Formula, Space group, System, Theory, Remark, Result
PbGe7, "P3m1, No. 156", "neutral point defect V_Pb, 32-atom cell, Pb-rich growth conditions", DFT-PBE, doubtful: it includes the strain energy of another functional's geometry, formation energy -0.58 eV
Mn3FeTe4, P-3m1, "(10-10) surface, 7.1 Å film", SevenNet-0 (machine-learned potential), -, surface energy 0.36 J/m2